1. bare Cu(111) slab, Co(CO)3(NO) adsorbed on a full inhibitor layer of aniline (bound by aniline → C6H6N* + ½ H2; 5.4 per nm²), less one molecule per cell,, 1.48 nm² cell: rev-vdW-DF2//r²SCAN+rVV10 (remark: not checked against measurements) molecular adsorption energy (negative if bound) -0.24 eV
2. amorphous SiO$_{2}$ surface bearing 4.1 OH groups per nm², bis(N,N'-diisopropylacetamidinato)cobalt adsorbed on a full inhibitor layer of (dimethylamino)trimethylsilane (bound by SiMe3(NMe2) + H* → SiC3H9* + C2H7N; 2.8 per nm²), less one molecule per cell,, 1.45 nm² cell: optB88-vdW//r²SCAN+rVV10 (remark: not checked against measurements; one patch of a glass that a learned potential made; the slab has a lower form) molecular adsorption energy (negative if bound) -1.21 eV
3. amorphous HfO$_{2}$ surface bearing 6.7 OH groups per nm², trimethylgallium adsorbed on a full inhibitor layer of (dimethylamino)trimethylsilane (bound by SiMe3(NMe2) + H* → SiC3H9* + C2H7N; 2.5 per nm²), 1.19 nm² cell: optB88-vdW//r²SCAN+rVV10 (remark: not checked against measurements; one patch of a glass that a learned potential made) molecular adsorption energy (negative if bound) -0.70 eV
4. bare Ru(10-10) slab, tetrakis(dimethylamido)hafnium adsorbed on a full inhibitor layer of (dimethylamino)trimethylsilane (bound by SiMe3(NMe2) → SiC5H14N* + ½ H2; 2.2 per nm²), less one molecule per cell,, 0.92 nm² cell: r²SCAN+rVV10 (remark: not checked against measurements; crowded by its periodic images; its electronic state is in doubt; r2SCAN+rVV10's magnetism here may be an artefact) molecular adsorption energy (negative if bound) -1.35 eV
5. bare TiN(100), tricarbonyl(cycloheptatriene)molybdenum adsorbed on a full inhibitor layer of acetylacetone (enol) (bound by Hacac → C5H7O2* + ½ H2; 3.4 per nm²), 1.78 nm² cell: rev-vdW-DF2//r²SCAN+rVV10 (remark: not checked against measurements; its electronic state is in doubt) molecular adsorption energy (negative if bound) -0.52 eV
6. bare W(110) slab, H2O adsorbed on a full inhibitor layer of octylphosphonic acid (bound by OctPO3H2 → PC8H18O3* + ½ H2; 5.4 per nm²), 1.48 nm² cell: r²SCAN+rVV10 (remark: this method missed its lab check on layers' densities and losses) molecular adsorption energy (negative if bound) -0.62 eV
7. bare Mo(110), MoF6 adsorbed on a full inhibitor layer of butylphosphonic acid (bound by BuPO3H2 → PC4H10O3* + ½ H2; 5.9 per nm²), 1.54 nm² cell: rev-vdW-DF2//r²SCAN+rVV10 (remark: not checked against measurements; the adsorbed precursor is ionized, so this holds only at about one per cell) molecular adsorption energy (negative if bound) -1.30 eV
8. 2×1 reconstruction of Si(100) with one NH$_{2}$ and one H coadsorbed on each dimer and NH$_{2}$ at the same end of every dimer in a row, tetrakis(dimethylamido)hafnium adsorbed on a full inhibitor layer of butanethiol (bound by BuSH + NH2* → C4H9S* + NH3; 3.4 per nm²), 1.18 nm² cell: ωB97M-V//r²SCAN+rVV10 (remark: not checked against measurements) molecular adsorption energy (negative if bound) -0.75 eV